DFT results

aqueous cleavage of the Si-O bond of SiF2-O in the ring SiF2O(SiH2O) (a cluster model of strained SiO2) by water, associative reaction in pure water with 3 more waters included explicitly by ωB97M-V/SMD//B3LYP-D4 (remark: this method missed its lab check; in ωB97M-V/SMD it lies below a neighboring minimum, so is no barrier from that side) -> G_rel of the 2nd TS (H transfer, 25 °C, reference: reactants at infinite separation) -36.0 kJ mol⁻¹, Gibbs free energy of TS3 (Si-O bond cleavage and H transfer) relative to the separated reactants at 25 °C -45.2 kJ mol⁻¹
aqueous cleavage of the Si-O bond of Si(OSi(OH)3)(OH)2-OSi(OH)3 (a cluster model of SiO2) by HF with H3O⁺, 3 additional explicit water molecules, 1 M preassociated etchant, associative pathway by ωB97M-V/C-PCM//B3LYP-D4 (remark: this method missed its lab check; in ωB97M-V/SMD it lies below a neighboring minimum, so is no barrier from that side) -> G_rel of the 2nd TS (H transfer, 25 °C, reference: reactants at infinite separation) 41.3 kJ mol⁻¹, ΔG(TS3, H transfer) vs. separated reactants at 25 °C 39.1 kJ mol⁻¹
HF₂⁻ attack on the germanium model cluster Ge(GeH₃)F₂-H in water with cleavage of the Ge–H bond, 1 M etchant, 3 more waters treated explicitly, associative channel by ωB97M-V/SMD//B3LYP-D4 (remark: this method missed its lab check; in ωB97M-V/SMD it lies below a neighboring minimum, so is no barrier from that side) -> ΔG(TS2) vs. separated reactants (Ge–F formation, 2 H transfers, 25 °C) 58.1 kJ mol⁻¹
NH₃-promoted aqueous-phase hydrolysis of the Ga-P linkage in the Ga(OH)₂(H₂O)-PH₂ cluster representing GaP, hydrolysis reaction, 3 additional explicit waters, etchant concentration 1 mol/L by LC-ωPBE-D3(BJ)/SMD//B3LYP-D4 (remark: this method missed its lab check; in ωB97M-V/SMD it lies below a neighboring minimum, so is no barrier from that side; includes the metal's uptake of water; the metal may hold too few waters) -> relative Gibbs energy of TS2 (Ga-P cleavage and H transfer, 25 °C, separated reactants = 0) 0.2 kJ mol⁻¹
the aqueous cleavage of the V-O bond of VO(OH)2-OVO(OH)2 (a cluster model of V2O5) by H2O2 (keeping its O-O bond), 3 further explicit waters, etchant at 1 mol/L, a path on which the metal first binds the new group by LC-ωPBE-D3(BJ)/SMD//B3LYP-D4 (remark: this method missed its lab check; in ωB97M-V/SMD it lies below a neighboring minimum, so is no barrier from that side; includes the metal's uptake of water; the metal may hold too few waters; forms with a further bridge, which can be much lower, were left out) -> G_rel of the 2nd TS (H transfer, 25 °C, reference: reactants at infinite separation) 35.5 kJ mol⁻¹
cleavage of the Si–Ge bond by aqueous F⁻ in the SiH(OH)₂-GeH₃ cluster model of SiGe, 1 M etchant, 3 more waters treated explicitly, associative channel by ωB97M-V/C-PCM//B3LYP-D4 (remark: this method missed its lab check; in ωB97M-V/SMD it lies below a neighboring minimum, so is no barrier from that side) -> free energy of the second transition state (Si–Ge bond breaking) relative to the isolated reactants at 25 °C 12.7 kJ mol⁻¹
aqueous cleavage of the Si-N bond of Si(NH2)3-NHSiH3 (a cluster model of silicon nitride) by water (helped by acetic acid), 1 M etchant, 3 more waters treated explicitly, associative channel by r2SCAN-D4/SMD//B3LYP-D4 (remark: this method missed its lab check; in ωB97M-V/SMD it lies below a neighboring minimum, so is no barrier from that side) -> G_rel of the 2nd TS (H transfer, 25 °C, reference: reactants at infinite separation) -20.2 kJ mol⁻¹
aqueous cleavage of the Si-Sb bond of SiH2(OH)-SbH2 (a cluster model of antimony-doped silicon) by HF2⁻, 1 M etchant, 3 more waters treated explicitly, associative channel by LC-ωPBE-D3(BJ)/SMD//B3LYP-D4 (remark: this method missed its lab check; in ωB97M-V/SMD it lies below a neighboring minimum, so is no barrier from that side) -> relative Gibbs energy of TS2 (Si-Sb cleavage and H transfer, 25 °C, separated reactants = 0) 39.2 kJ mol⁻¹